{"formula": "Ca2Mg2P3", "sg": "C2/m", "xc": "HSE06", "calculated direct gap Eg^dir [eV]": 1.30}